Relaxed structures from a DFT study of these cases:
- a 2-atom Zn cluster on bare θ-TaN(0001), ending in Ta
- a single Zn adatom on bare θ-TaN(0001), ending in Ta
- a 3-atom Zn cluster on bare θ-TaN(0001), ending in Ta
- a 4-atom Zn cluster on bare θ-TaN(0001), ending in Ta
- a 5-atom Zn cluster on bare θ-TaN(0001), ending in Ta
- a 6-atom Zn cluster on bare θ-TaN(0001), ending in Ta

They can include metastable forms and reference structures, such as a clean host or a free molecule. Learned potentials proposed many of the starting structures, and made any amorphous part.

A slab (N36Ta48Zn), relaxed in PBEsol with the first 36 atoms held:
85
Lattice="10.1499 0 0 -5.0749 8.79 0 0 0 27.1" pbc="T T F"
Ta 0 0 2
Ta 5.075 0 2
Ta 2.537 1.465 2
Ta 7.612 1.465 2
Ta 0 2.93 2
Ta 5.075 2.93 2
Ta -2.538 4.395 2
Ta 2.537 4.395 2
Ta 0 5.86 2
Ta 5.075 5.86 2
Ta -2.538 7.325 2
Ta 2.537 7.325 2
N 3.383 0 3.44
N 8.458 0 3.44
N 0.846 1.465 3.44
N 5.921 1.465 3.44
N -1.692 2.93 3.44
N 3.383 2.93 3.44
N 0.846 4.395 3.44
N 5.921 4.395 3.44
N -1.692 5.86 3.44
N 3.383 5.86 3.44
N -4.229 7.325 3.44
N 0.846 7.325 3.44
Ta 0 0 4.88
Ta 5.075 0 4.88
Ta 2.537 1.465 4.88
Ta 7.612 1.465 4.88
Ta 0 2.93 4.88
Ta 5.075 2.93 4.88
Ta -2.538 4.395 4.88
Ta 2.537 4.395 4.88
Ta 0 5.86 4.88
Ta 5.075 5.86 4.88
Ta -2.538 7.325 4.88
Ta 2.537 7.325 4.88
N 0.845 1.463 6.317
N 5.921 1.465 6.318
N 3.382 2.93 6.318
N 8.457 2.929 6.317
N 0.846 4.394 6.318
N 5.92 4.396 6.317
N -1.692 5.86 6.318
N 3.383 5.86 6.319
N 0.846 7.325 6.317
N 5.92 7.325 6.318
N -1.692 8.789 6.317
N 3.383 8.789 6.318
Ta 5.075 0.001 7.756
Ta 2.537 1.464 7.756
Ta 7.612 1.465 7.758
Ta -0.001 2.929 7.756
Ta 5.074 2.93 7.756
Ta -2.537 4.395 7.756
Ta 2.537 4.395 7.759
Ta 0 5.859 7.756
Ta 5.074 5.862 7.759
Ta -2.538 7.325 7.758
Ta 2.539 7.325 7.759
Ta 5.073 8.787 7.758
N 8.453 0.006 9.172
N 0.85 1.472 9.16
N 5.917 1.468 9.166
N 3.38 2.925 9.167
N 8.454 2.932 9.167
N 0.843 4.389 9.167
N 5.924 4.386 9.161
N -1.687 5.859 9.166
N 3.378 5.852 9.173
N -4.221 7.324 9.172
N 0.836 7.323 9.161
N -1.688 8.788 9.167
Ta 0.018 0.032 10.615
Ta 2.534 1.464 10.618
Ta 7.604 1.472 10.622
Ta 0.001 2.927 10.618
Ta 5.076 2.931 10.618
Ta 2.532 4.386 10.624
Ta 7.609 4.391 10.618
Ta 5.093 5.828 10.617
Ta 0 5.862 10.618
Ta -2.528 7.321 10.622
Ta 2.5 7.325 10.618
Ta -0.001 8.785 10.618
Zn 4.232 7.329 12.645

A slab (N36Ta48Zn, net moment 7 μB), relaxed in r2SCAN+rVV10 with the first 36 atoms held:
85
Lattice="10.1499 0 0 -5.0749 8.79 0 0 0 27.1" pbc="T T F"
Ta 0 0 2
Ta 5.075 0 2
Ta 2.537 1.465 2
Ta 7.612 1.465 2
Ta 0 2.93 2
Ta 5.075 2.93 2
Ta -2.538 4.395 2
Ta 2.537 4.395 2
Ta 0 5.86 2
Ta 5.075 5.86 2
Ta -2.538 7.325 2
Ta 2.537 7.325 2
N 3.383 0 3.44
N 8.458 0 3.44
N 0.846 1.465 3.44
N 5.921 1.465 3.44
N -1.692 2.93 3.44
N 3.383 2.93 3.44
N 0.846 4.395 3.44
N 5.921 4.395 3.44
N -1.692 5.86 3.44
N 3.383 5.86 3.44
N -4.229 7.325 3.44
N 0.846 7.325 3.44
Ta 0 0 4.88
Ta 5.075 0 4.88
Ta 2.537 1.465 4.88
Ta 7.612 1.465 4.88
Ta 0 2.93 4.88
Ta 5.075 2.93 4.88
Ta -2.538 4.395 4.88
Ta 2.537 4.395 4.88
Ta 0 5.86 4.88
Ta 5.075 5.86 4.88
Ta -2.538 7.325 4.88
Ta 2.537 7.325 4.88
N 3.383 0 6.324
N 8.459 -0.001 6.324
N 0.845 1.465 6.323
N 5.921 1.465 6.324
N -1.692 2.93 6.324
N 3.383 2.93 6.324
N 0.846 4.395 6.324
N 5.92 4.395 6.323
N -1.692 5.86 6.324
N 3.383 5.861 6.324
N -4.23 7.325 6.324
N 0.846 7.325 6.323
Ta 5.075 0.001 7.767
Ta 2.538 1.464 7.767
Ta 7.612 1.465 7.769
Ta -0.001 2.93 7.767
Ta 5.074 2.93 7.767
Ta -2.537 4.396 7.767
Ta 2.537 4.395 7.769
Ta 0 5.859 7.767
Ta 5.074 5.862 7.769
Ta -2.538 7.325 7.769
Ta 2.539 7.325 7.769
Ta 5.074 8.788 7.769
N 3.387 -0.001 9.183
N 8.454 0.006 9.188
N 0.85 1.473 9.176
N 5.92 1.469 9.184
N 3.381 2.927 9.183
N 8.455 2.933 9.183
N 0.845 4.391 9.183
N 5.925 4.387 9.176
N -1.688 5.862 9.184
N 3.379 5.854 9.188
N -4.222 7.325 9.188
N 0.836 7.325 9.176
Ta 0.019 0.033 10.641
Ta 2.533 1.468 10.648
Ta 0.005 2.928 10.648
Ta 5.08 2.932 10.648
Ta 7.608 4.392 10.648
Ta 5.094 5.827 10.641
Ta -0.001 5.866 10.648
Ta 2.499 7.325 10.641
Ta -0.001 8.785 10.648
Ta 7.607 1.474 10.652
Ta 2.532 4.387 10.651
Ta -2.528 7.325 10.652
Zn 4.229 7.327 12.671

A slab (N36Ta48Zn), relaxed in RPBE with the first 36 atoms held:
85
Lattice="10.1499 0 0 -5.0749 8.79 0 0 0 27.1" pbc="T T F"
Ta 0 0 2
Ta 5.075 0 2
Ta 2.537 1.465 2
Ta 7.612 1.465 2
Ta 0 2.93 2
Ta 5.075 2.93 2
Ta -2.538 4.395 2
Ta 2.537 4.395 2
Ta 0 5.86 2
Ta 5.075 5.86 2
Ta -2.538 7.325 2
Ta 2.537 7.325 2
N 3.383 0 3.44
N 8.458 0 3.44
N 0.846 1.465 3.44
N 5.921 1.465 3.44
N -1.692 2.93 3.44
N 3.383 2.93 3.44
N 0.846 4.395 3.44
N 5.921 4.395 3.44
N -1.692 5.86 3.44
N 3.383 5.86 3.44
N -4.229 7.325 3.44
N 0.846 7.325 3.44
Ta 0 0 4.88
Ta 5.075 0 4.88
Ta 2.537 1.465 4.88
Ta 7.612 1.465 4.88
Ta 0 2.93 4.88
Ta 5.075 2.93 4.88
Ta -2.538 4.395 4.88
Ta 2.537 4.395 4.88
Ta 0 5.86 4.88
Ta 5.075 5.86 4.88
Ta -2.538 7.325 4.88
Ta 2.537 7.325 4.88
N 3.383 0 6.346
N 8.458 -0.001 6.346
N 0.845 1.464 6.345
N 5.921 1.465 6.346
N -1.692 2.93 6.346
N 3.383 2.93 6.346
N 0.846 4.395 6.346
N 5.92 4.396 6.345
N -1.692 5.86 6.346
N 3.383 5.861 6.346
N -4.23 7.325 6.346
N 0.847 7.325 6.345
Ta 5.075 0 7.811
Ta 2.537 1.464 7.811
Ta 7.612 1.465 7.813
Ta -0.001 2.929 7.811
Ta 5.074 2.931 7.811
Ta -2.538 4.396 7.811
Ta 2.537 4.395 7.813
Ta 0.001 5.86 7.811
Ta 5.074 5.862 7.814
Ta -2.537 7.325 7.813
Ta 2.54 7.325 7.814
Ta 5.074 8.788 7.814
N 3.388 -0.001 9.249
N 0.849 1.47 9.245
N 5.918 1.469 9.249
N 3.38 2.926 9.249
N 8.455 2.934 9.249
N 0.844 4.391 9.249
N 5.924 4.39 9.245
N -1.687 5.86 9.249
N 0.839 7.325 9.245
N 8.454 0.007 9.254
N 3.379 5.854 9.254
N -4.222 7.325 9.254
Ta 0.015 0.026 10.734
Ta 2.535 1.465 10.731
Ta 7.606 1.475 10.734
Ta 0.001 2.928 10.731
Ta 5.076 2.933 10.731
Ta 2.531 4.385 10.734
Ta 7.61 4.395 10.731
Ta 5.09 5.834 10.734
Ta 0.001 5.862 10.731
Ta -2.526 7.325 10.733
Ta 2.507 7.325 10.734
Ta 0.001 8.788 10.731
Zn 4.229 7.325 12.871

A slab (N36Ta48Zn2), relaxed in PBEsol with the first 36 atoms held:
86
Lattice="10.1499 0 0 -5.0749 8.79 0 0 0 27.1" pbc="T T F"
Ta 0 0 2
Ta 5.075 0 2
Ta 2.537 1.465 2
Ta 7.612 1.465 2
Ta 0 2.93 2
Ta 5.075 2.93 2
Ta -2.538 4.395 2
Ta 2.537 4.395 2
Ta 0 5.86 2
Ta 5.075 5.86 2
Ta -2.538 7.325 2
Ta 2.537 7.325 2
N 3.383 0 3.44
N 8.458 0 3.44
N 0.846 1.465 3.44
N 5.921 1.465 3.44
N -1.692 2.93 3.44
N 3.383 2.93 3.44
N 0.846 4.395 3.44
N 5.921 4.395 3.44
N -1.692 5.86 3.44
N 3.383 5.86 3.44
N -4.229 7.325 3.44
N 0.846 7.325 3.44
Ta 0 0 4.88
Ta 5.075 0 4.88
Ta 2.537 1.465 4.88
Ta 7.612 1.465 4.88
Ta 0 2.93 4.88
Ta 5.075 2.93 4.88
Ta -2.538 4.395 4.88
Ta 2.537 4.395 4.88
Ta 0 5.86 4.88
Ta 5.075 5.86 4.88
Ta -2.538 7.325 4.88
Ta 2.537 7.325 4.88
N 3.383 0.001 6.319
N 8.459 0 6.318
N 0.847 1.466 6.319
N 5.921 1.465 6.319
N -1.69 2.93 6.319
N 3.382 2.929 6.319
N 0.846 4.395 6.319
N 5.92 4.394 6.318
N -1.692 5.861 6.318
N 3.382 5.859 6.318
N -4.229 7.325 6.319
N 0.845 7.326 6.319
Ta 5.075 0.003 7.758
Ta 2.538 1.466 7.758
Ta 7.614 1.464 7.756
Ta 0.002 2.932 7.758
Ta 5.075 2.928 7.758
Ta -2.538 4.395 7.755
Ta 2.536 4.394 7.758
Ta -0.001 5.861 7.756
Ta 5.074 5.859 7.754
Ta -2.539 7.325 7.757
Ta 2.538 7.325 7.755
Ta -5.075 8.789 7.757
N 0.839 1.459 9.167
N 5.933 1.467 9.171
N 3.387 2.937 9.173
N 8.452 2.931 9.163
N 0.841 4.406 9.171
N 5.925 4.4 9.162
N -1.697 5.863 9.168
N 3.386 5.866 9.162
N 0.849 7.321 9.163
N 5.916 7.317 9.169
N -1.694 8.782 9.167
N 3.388 8.787 9.168
Ta 2.517 1.431 10.631
Ta 7.625 1.469 10.62
Ta -0.034 2.931 10.62
Ta 5.093 2.954 10.62
Ta 2.549 4.423 10.62
Ta 7.609 4.396 10.617
Ta -0.003 5.873 10.62
Ta 5.073 5.856 10.613
Ta -2.538 7.313 10.627
Ta 2.54 7.322 10.617
Ta 0.017 8.761 10.62
Ta 5.065 8.784 10.627
Zn 4.143 1.418 12.683
Zn 1.693 2.833 12.683

A slab (N36Ta48Zn2), relaxed in PBEsol with the first 36 atoms held:
86
Lattice="10.1499 0 0 -5.0749 8.79 0 0 0 27.1" pbc="T T F"
Ta 0 0 2
Ta 5.075 0 2
Ta 2.537 1.465 2
Ta 7.612 1.465 2
Ta 0 2.93 2
Ta 5.075 2.93 2
Ta -2.538 4.395 2
Ta 2.537 4.395 2
Ta 0 5.86 2
Ta 5.075 5.86 2
Ta -2.538 7.325 2
Ta 2.537 7.325 2
N 3.383 0 3.44
N 8.458 0 3.44
N 0.846 1.465 3.44
N 5.921 1.465 3.44
N -1.692 2.93 3.44
N 3.383 2.93 3.44
N 0.846 4.395 3.44
N 5.921 4.395 3.44
N -1.692 5.86 3.44
N 3.383 5.86 3.44
N -4.229 7.325 3.44
N 0.846 7.325 3.44
Ta 0 0 4.88
Ta 5.075 0 4.88
Ta 2.537 1.465 4.88
Ta 7.612 1.465 4.88
Ta 0 2.93 4.88
Ta 5.075 2.93 4.88
Ta -2.538 4.395 4.88
Ta 2.537 4.395 4.88
Ta 0 5.86 4.88
Ta 5.075 5.86 4.88
Ta -2.538 7.325 4.88
Ta 2.537 7.325 4.88
N 3.384 -0.001 6.318
N 8.457 0.001 6.319
N 0.846 1.465 6.32
N 5.922 1.465 6.319
N 3.384 2.931 6.318
N 8.457 2.929 6.319
N 0.845 4.394 6.319
N 5.921 4.395 6.319
N -1.692 5.859 6.319
N 3.382 5.862 6.319
N -4.23 7.326 6.319
N 0.846 7.325 6.319
Ta 0 0.001 7.758
Ta 5.076 -0.001 7.759
Ta 2.539 1.465 7.754
Ta 7.611 1.465 7.758
Ta 0 2.929 7.758
Ta 5.076 2.931 7.759
Ta 2.537 4.395 7.755
Ta 7.61 4.394 7.758
Ta 0 5.859 7.756
Ta 5.074 5.862 7.756
Ta -2.538 7.325 7.755
Ta 2.535 7.326 7.758
N 0.855 1.466 9.169
N 5.913 1.465 9.173
N -1.684 2.933 9.168
N 3.376 2.931 9.163
N 0.846 4.389 9.169
N 5.913 4.405 9.171
N -1.69 5.866 9.163
N 3.385 5.854 9.163
N -4.229 7.332 9.169
N 0.838 7.315 9.171
N -1.699 8.789 9.163
N 3.391 8.787 9.168
Ta 2.54 1.465 10.613
Ta 7.65 1.465 10.631
Ta 0.01 2.935 10.628
Ta 5.046 2.935 10.621
Ta -2.522 4.426 10.62
Ta 2.538 4.391 10.617
Ta -0.01 5.851 10.62
Ta 5.065 5.87 10.621
Ta -2.536 7.329 10.617
Ta 2.553 7.295 10.62
Ta -5.065 8.785 10.628
Ta -0.029 8.786 10.621
Zn 6.862 0.045 12.684
Zn 6.862 2.885 12.685

A slab (N36Ta48Zn2), relaxed in PBEsol with the first 36 atoms held:
86
Lattice="10.1499 0 0 -5.0749 8.79 0 0 0 27.1" pbc="T T F"
Ta 0 0 2
Ta 5.075 0 2
Ta 2.537 1.465 2
Ta 7.612 1.465 2
Ta 0 2.93 2
Ta 5.075 2.93 2
Ta -2.538 4.395 2
Ta 2.537 4.395 2
Ta 0 5.86 2
Ta 5.075 5.86 2
Ta -2.538 7.325 2
Ta 2.537 7.325 2
N 3.383 0 3.44
N 8.458 0 3.44
N 0.846 1.465 3.44
N 5.921 1.465 3.44
N -1.692 2.93 3.44
N 3.383 2.93 3.44
N 0.846 4.395 3.44
N 5.921 4.395 3.44
N -1.692 5.86 3.44
N 3.383 5.86 3.44
N -4.229 7.325 3.44
N 0.846 7.325 3.44
Ta 0 0 4.88
Ta 5.075 0 4.88
Ta 2.537 1.465 4.88
Ta 7.612 1.465 4.88
Ta 0 2.93 4.88
Ta 5.075 2.93 4.88
Ta -2.538 4.395 4.88
Ta 2.537 4.395 4.88
Ta 0 5.86 4.88
Ta 5.075 5.86 4.88
Ta -2.538 7.325 4.88
Ta 2.537 7.325 4.88
N 3.383 0 6.319
N 8.46 0.001 6.317
N 0.846 1.465 6.318
N 5.92 1.464 6.318
N -1.692 2.931 6.316
N 3.383 2.929 6.318
N 0.845 4.397 6.317
N 5.92 4.394 6.318
N -1.693 5.86 6.317
N 3.384 5.86 6.316
N -4.229 7.324 6.317
N 0.846 7.326 6.318
Ta 0.001 0.001 7.758
Ta 5.076 0 7.76
Ta 2.536 1.466 7.76
Ta 7.613 1.465 7.755
Ta 0 2.932 7.754
Ta 5.074 2.929 7.76
Ta 2.537 4.396 7.755
Ta 7.61 4.395 7.757
Ta 0 5.861 7.758
Ta 5.076 5.858 7.757
Ta -2.538 7.324 7.755
Ta 2.539 7.326 7.754
N 3.388 0.009 9.164
N 8.468 0.003 9.166
N 0.836 1.472 9.168
N 5.928 1.465 9.166
N -1.689 2.925 9.162
N 3.38 2.936 9.166
N 0.843 4.405 9.166
N 5.913 4.382 9.174
N -1.687 5.85 9.162
N 3.377 5.86 9.162
N 0.856 7.32 9.168
N 5.909 7.324 9.162
Ta 0.014 0 10.632
Ta 5.101 0.01 10.629
Ta 2.533 1.493 10.629
Ta 7.629 1.461 10.615
Ta -0.008 2.948 10.613
Ta 5.059 2.902 10.635
Ta 2.525 4.407 10.615
Ta 7.614 4.36 10.617
Ta 5.043 5.844 10.617
Ta -0.007 5.872 10.632
Ta -2.532 7.336 10.612
Ta 2.557 7.328 10.613
Zn -3.277 6.043 12.683
Zn -1.776 8.643 12.69

A slab (N36Ta48Zn2), relaxed in PBEsol with the first 36 atoms held:
86
Lattice="10.1499 0 0 -5.0749 8.79 0 0 0 27.1" pbc="T T F"
Ta 0 0 2
Ta 5.075 0 2
Ta 2.537 1.465 2
Ta 7.612 1.465 2
Ta 0 2.93 2
Ta 5.075 2.93 2
Ta -2.538 4.395 2
Ta 2.537 4.395 2
Ta 0 5.86 2
Ta 5.075 5.86 2
Ta -2.538 7.325 2
Ta 2.537 7.325 2
N 3.383 0 3.44
N 8.458 0 3.44
N 0.846 1.465 3.44
N 5.921 1.465 3.44
N -1.692 2.93 3.44
N 3.383 2.93 3.44
N 0.846 4.395 3.44
N 5.921 4.395 3.44
N -1.692 5.86 3.44
N 3.383 5.86 3.44
N -4.229 7.325 3.44
N 0.846 7.325 3.44
Ta 0 0 4.88
Ta 5.075 0 4.88
Ta 2.537 1.465 4.88
Ta 7.612 1.465 4.88
Ta 0 2.93 4.88
Ta 5.075 2.93 4.88
Ta -2.538 4.395 4.88
Ta 2.537 4.395 4.88
Ta 0 5.86 4.88
Ta 5.075 5.86 4.88
Ta -2.538 7.325 4.88
Ta 2.537 7.325 4.88
N 3.383 0 6.318
N 8.458 0 6.318
N 0.846 1.465 6.317
N 5.92 1.465 6.318
N -1.692 2.93 6.318
N 3.383 2.929 6.318
N 0.846 4.395 6.317
N 5.92 4.394 6.317
N -1.692 5.86 6.318
N 3.383 5.86 6.318
N -4.229 7.325 6.318
N 0.845 7.326 6.317
Ta 0 -0.001 7.756
Ta 5.074 0.001 7.758
Ta 2.538 1.465 7.758
Ta 7.612 1.465 7.757
Ta 0 2.931 7.756
Ta 5.074 2.929 7.758
Ta -2.538 4.395 7.756
Ta 2.538 4.395 7.757
Ta -0.001 5.86 7.756
Ta 5.074 5.86 7.756
Ta -2.538 7.325 7.757
Ta 2.538 7.326 7.756
N 8.462 0 9.166
N 0.835 1.464 9.161
N 5.927 1.465 9.172
N -1.688 2.929 9.166
N 3.379 2.935 9.172
N 0.844 4.398 9.166
N 5.925 4.404 9.161
N -1.694 5.856 9.166
N 3.381 5.863 9.166
N 0.85 7.316 9.161
N 5.918 7.321 9.166
N -1.695 8.784 9.172
Ta -0.001 0.003 10.618
Ta 2.508 1.465 10.615
Ta 7.621 1.464 10.619
Ta -0.001 2.926 10.618
Ta 5.089 2.954 10.615
Ta 2.532 4.402 10.619
Ta 7.609 4.397 10.618
Ta 0.003 5.861 10.618
Ta 5.078 5.859 10.618
Ta -2.542 7.318 10.62
Ta 2.535 7.322 10.618
Ta 0.014 8.765 10.615
Zn 4.228 1.464 12.673
Zn 4.244 1.472 15.135

A slab (N36Ta48Zn2, net moment 3.5 μB), relaxed in r2SCAN+rVV10 with the first 36 atoms held:
86
Lattice="10.1499 0 0 -5.0749 8.79 0 0 0 27.1" pbc="T T F"
Ta 0 0 2
Ta 5.075 0 2
Ta 2.537 1.465 2
Ta 7.612 1.465 2
Ta 0 2.93 2
Ta 5.075 2.93 2
Ta -2.538 4.395 2
Ta 2.537 4.395 2
Ta 0 5.86 2
Ta 5.075 5.86 2
Ta -2.538 7.325 2
Ta 2.537 7.325 2
N 3.383 0 3.44
N 8.458 0 3.44
N 0.846 1.465 3.44
N 5.921 1.465 3.44
N -1.692 2.93 3.44
N 3.383 2.93 3.44
N 0.846 4.395 3.44
N 5.921 4.395 3.44
N -1.692 5.86 3.44
N 3.383 5.86 3.44
N -4.229 7.325 3.44
N 0.846 7.325 3.44
Ta 0 0 4.88
Ta 5.075 0 4.88
Ta 2.537 1.465 4.88
Ta 7.612 1.465 4.88
Ta 0 2.93 4.88
Ta 5.075 2.93 4.88
Ta -2.538 4.395 4.88
Ta 2.537 4.395 4.88
Ta 0 5.86 4.88
Ta 5.075 5.86 4.88
Ta -2.538 7.325 4.88
Ta 2.537 7.325 4.88
N 3.383 0.001 6.324
N 8.459 0 6.324
N 0.847 1.466 6.324
N 5.921 1.465 6.324
N -1.691 2.93 6.324
N 3.383 2.929 6.324
N 0.845 4.395 6.324
N 5.921 4.394 6.323
N -1.692 5.861 6.324
N 3.382 5.86 6.323
N -4.229 7.325 6.324
N 0.845 7.326 6.324
Ta 5.075 0.003 7.77
Ta 2.538 1.466 7.769
Ta 7.614 1.464 7.768
Ta 0.002 2.931 7.77
Ta 5.075 2.928 7.769
Ta -2.538 4.395 7.766
Ta 2.535 4.394 7.769
Ta -0.001 5.861 7.768
Ta 5.074 5.859 7.765
Ta -2.539 7.325 7.769
Ta 2.538 7.325 7.766
Ta -5.074 8.789 7.769
N 0.839 1.459 9.184
N 5.932 1.466 9.187
N 3.387 2.936 9.187
N 8.452 2.931 9.18
N 0.841 4.406 9.187
N 5.926 4.401 9.178
N -1.696 5.863 9.185
N 3.386 5.867 9.178
N 0.85 7.32 9.18
N 5.916 7.317 9.184
N -1.694 8.781 9.184
N 3.388 8.787 9.185
Ta -0.036 2.931 10.649
Ta 5.094 2.955 10.646
Ta 2.549 4.424 10.646
Ta 7.608 4.396 10.647
Ta 5.073 5.857 10.643
Ta 2.54 7.322 10.647
Ta 0.019 8.76 10.649
Ta 2.518 1.431 10.658
Ta 7.626 1.469 10.651
Ta -0.003 5.874 10.651
Ta -2.539 7.312 10.656
Ta 5.064 8.782 10.656
Zn 4.144 1.415 12.711
Zn 1.69 2.832 12.711

A slab (N36Ta48Zn2), relaxed in RPBE with the first 36 atoms held:
86
Lattice="10.1499 0 0 -5.0749 8.79 0 0 0 27.1" pbc="T T F"
Ta 0 0 2
Ta 5.075 0 2
Ta 2.537 1.465 2
Ta 7.612 1.465 2
Ta 0 2.93 2
Ta 5.075 2.93 2
Ta -2.538 4.395 2
Ta 2.537 4.395 2
Ta 0 5.86 2
Ta 5.075 5.86 2
Ta -2.538 7.325 2
Ta 2.537 7.325 2
N 3.383 0 3.44
N 8.458 0 3.44
N 0.846 1.465 3.44
N 5.921 1.465 3.44
N -1.692 2.93 3.44
N 3.383 2.93 3.44
N 0.846 4.395 3.44
N 5.921 4.395 3.44
N -1.692 5.86 3.44
N 3.383 5.86 3.44
N -4.229 7.325 3.44
N 0.846 7.325 3.44
Ta 0 0 4.88
Ta 5.075 0 4.88
Ta 2.537 1.465 4.88
Ta 7.612 1.465 4.88
Ta 0 2.93 4.88
Ta 5.075 2.93 4.88
Ta -2.538 4.395 4.88
Ta 2.537 4.395 4.88
Ta 0 5.86 4.88
Ta 5.075 5.86 4.88
Ta -2.538 7.325 4.88
Ta 2.537 7.325 4.88
N 3.383 0.002 6.347
N 8.459 0 6.346
N 0.847 1.465 6.347
N 5.921 1.465 6.346
N -1.691 2.93 6.347
N 3.382 2.929 6.347
N 0.845 4.395 6.346
N 5.921 4.394 6.346
N -1.692 5.86 6.347
N 3.383 5.86 6.346
N -4.229 7.325 6.347
N 0.845 7.326 6.346
Ta 5.075 0.003 7.812
Ta 2.538 1.466 7.815
Ta 7.614 1.464 7.811
Ta 0.002 2.931 7.812
Ta 5.074 2.928 7.813
Ta -2.538 4.395 7.811
Ta 2.536 4.394 7.812
Ta -0.002 5.861 7.811
Ta 5.074 5.859 7.81
Ta -2.539 7.325 7.813
Ta 2.538 7.325 7.811
Ta -5.074 8.789 7.813
N 8.453 2.93 9.247
N 5.923 4.398 9.247
N 3.385 5.864 9.247
N 0.848 7.321 9.246
N 0.843 1.46 9.253
N 5.932 1.467 9.252
N 3.386 2.935 9.255
N 0.842 4.406 9.252
N -1.697 5.863 9.253
N 5.916 7.317 9.254
N -1.695 8.785 9.253
N 3.388 8.787 9.253
Ta 7.626 1.468 10.733
Ta -0.034 2.934 10.73
Ta 5.091 2.947 10.733
Ta 2.544 4.418 10.732
Ta 7.606 4.396 10.731
Ta -0.005 5.873 10.733
Ta 5.072 5.856 10.727
Ta -2.539 7.316 10.742
Ta 2.541 7.32 10.731
Ta 0.02 8.763 10.729
Ta 5.067 8.784 10.742
Ta 2.522 1.439 10.757
Zn 4.156 1.362 12.902
Zn 1.645 2.821 12.9

A slab (N36Ta48Zn2, net moment 7 μB), relaxed in r2SCAN+rVV10 with the first 36 atoms held:
86
Lattice="10.1499 0 0 -5.0749 8.79 0 0 0 27.1" pbc="T T F"
Ta 0 0 2
Ta 5.075 0 2
Ta 2.537 1.465 2
Ta 7.612 1.465 2
Ta 0 2.93 2
Ta 5.075 2.93 2
Ta -2.538 4.395 2
Ta 2.537 4.395 2
Ta 0 5.86 2
Ta 5.075 5.86 2
Ta -2.538 7.325 2
Ta 2.537 7.325 2
N 3.383 0 3.44
N 8.458 0 3.44
N 0.846 1.465 3.44
N 5.921 1.465 3.44
N -1.692 2.93 3.44
N 3.383 2.93 3.44
N 0.846 4.395 3.44
N 5.921 4.395 3.44
N -1.692 5.86 3.44
N 3.383 5.86 3.44
N -4.229 7.325 3.44
N 0.846 7.325 3.44
Ta 0 0 4.88
Ta 5.075 0 4.88
Ta 2.537 1.465 4.88
Ta 7.612 1.465 4.88
Ta 0 2.93 4.88
Ta 5.075 2.93 4.88
Ta -2.538 4.395 4.88
Ta 2.537 4.395 4.88
Ta 0 5.86 4.88
Ta 5.075 5.86 4.88
Ta -2.538 7.325 4.88
Ta 2.537 7.325 4.88
N 3.383 0 6.323
N 8.458 0 6.323
N 0.846 1.465 6.323
N 5.92 1.465 6.323
N -1.692 2.93 6.323
N 3.383 2.93 6.323
N 0.846 4.395 6.323
N 5.921 4.395 6.323
N -1.692 5.86 6.323
N 3.383 5.86 6.323
N -4.229 7.325 6.323
N 0.846 7.325 6.323
Ta 0 -0.001 7.768
Ta 5.074 0.001 7.769
Ta 2.538 1.465 7.769
Ta 7.612 1.465 7.769
Ta 0 2.931 7.768
Ta 5.074 2.929 7.769
Ta -2.537 4.395 7.768
Ta 2.537 4.395 7.769
Ta -0.001 5.86 7.768
Ta 5.074 5.86 7.768
Ta -2.538 7.325 7.769
Ta 2.538 7.325 7.768
N 8.461 0.001 9.183
N 0.834 1.465 9.176
N 5.927 1.465 9.187
N -1.689 2.929 9.183
N 3.38 2.936 9.187
N 0.845 4.398 9.183
N 5.926 4.404 9.176
N -1.694 5.858 9.183
N 3.381 5.862 9.183
N 0.851 7.315 9.176
N 5.92 7.322 9.183
N -1.695 8.784 9.187
Ta -0.001 0.005 10.649
Ta 2.508 1.465 10.64
Ta -0.001 2.925 10.649
Ta 5.09 2.956 10.64
Ta 7.608 4.398 10.649
Ta 0.004 5.862 10.649
Ta 5.079 5.858 10.649
Ta 2.534 7.322 10.649
Ta 0.015 8.764 10.64
Ta 7.62 1.464 10.651
Ta 2.533 4.402 10.651
Ta -2.542 7.318 10.651
Zn 4.229 1.464 12.697
Zn 4.243 1.472 15.156
